Computed values

(001)-oriented NiPt₂ surface (space group I4/mmm, No. 139), 5.5-Å-thick slab by PBEsol -> electron work function 5.64 eV